4H-silicon carbide (space group P63mc), aluminum substitutional on carbon, 4H polytype, hexagonal (h) C site, charge -1; DFT-PBEsol (remark: from a small supercell, whose images affect the defect strongly); radial distance R of the 3 nearest Si atoms from Al 2.17 Å; Al–Si stretching force constant for the 3 nearest Si neighbors 16.8 eV/Å²; 4th shortest Al–Si interatomic distance 2.20 Å; bond-stretching force constant k between Al and its 4th closest Si atom 15.0 eV/Å²